Within hybrid DFT (HSE06), CuCoSr2P2 (P-6m2) is found to have a density of states within about 0.2 eV of the Fermi energy of 0.553 states/eV per atom.
Within DFT-PBEsol, Pb4ZnSeTe4 (Imm2) (at the lattice parameters of ZnHg4SeTe4) is found to have a density of states within about 0.2 eV of the Fermi energy of 0.206 states/eV per atom.
Within DFT (r2SCAN), Ga4Fe2Sc (I4/mmm) (at p = 4 GPa) is found to have a density of states within about 0.2 eV of the Fermi energy of 0.391 states/eV per atom, a spin polarization near EF of -25.52 % and a maximum atom-resolved spin moment of 2.325 μ_B.
Within hybrid DFT (HSE06), Co2YAs2 (I4/mmm) is found to have a density of states within about 0.2 eV of the Fermi energy of 0.257 states/eV per atom, a spin polarization near EF of -3.81 % and a maximum atom-resolved spin moment of 1.078 μ_B.
Within hybrid DFT (HSE06), Cu2Pt5Nb (I4/mmm) (remark: doubtful: the average over energy may be far from the value at the Fermi level itself, and can even change the other way) is found to have a density of states within about 0.2 eV of the Fermi energy of 0.274 states/eV per atom.
Within PBEsol+SOC, PdFe2 (P-3m1) (at the lattice parameters of Fe2Ni) is found to have a density of states within about 0.2 eV of the Fermi energy of 1.183 states/eV per atom, a maximum atom-resolved spin moment of 2.705 μ_B and a largest orbital moment magnitude on any atom of 0.060 μ_B.
Pd3W (P4/mmm) was studied in WC, where its density of states within about 0.2 eV of the Fermi energy equals 0.791 states/eV per atom and its average Fermi velocity equals 4.616 10⁵ m/s.
PdCo2Si2 (P4/mbm) was studied in rMS-RPBEl, where its density of states within about 0.2 eV of the Fermi energy equals 0.528 states/eV per atom.
Sn3Ga2In2 (P-1) was studied in hybrid DFT (HSE06), where its density of states within about 0.2 eV of the Fermi energy equals 0.359 states/eV per atom.
Within r2SCAN+SOC, Au3Ta (Fm-3m) is found to have a density of states within about 0.2 eV of the Fermi energy of 0.381 states/eV per atom and an average Fermi velocity of 6.099 10⁵ m/s.
PtAg3Co3Rh (P-4m2) was studied in WC, where its density of states within about 0.2 eV of the Fermi energy equals 1.139 states/eV per atom, its spin polarization near EF equals -65.64 % and its maximum atom-resolved spin moment equals 1.902 μ_B.
Within DFT-PBEsol, Ru2Ir3Cr (Amm2) (-1.5% [010] uniaxial strain) is found to have a density of states within about 0.2 eV of the Fermi energy of 0.748 states/eV per atom, a strain energy per atom of 5.996 meV/atom and a uniaxial tensile stress (negative in compression) of -9.504 GPa.
Within r2SCAN+rVV10, CrTi8 (I4/mmm) is found to have a density of states within about 0.2 eV of the Fermi energy of 1.726 states/eV per atom.
V3Fe2Pt (P3m1) (on the lattice of Mn3Fe2Pt) was studied in SCAN, where its density of states within about 0.2 eV of the Fermi energy equals 1.203 states/eV per atom.
Sn2MoSSe5 (P3m1) was studied in SCAN, where its density of states within about 0.2 eV of the Fermi energy equals 0.242 states/eV per atom.
Within r2SCAN+SOC, Pt4TaMg2Si3 (P-4m2) (remark: doubtful) is found to have a density of states within about 0.2 eV of the Fermi energy of 0.329 states/eV per atom.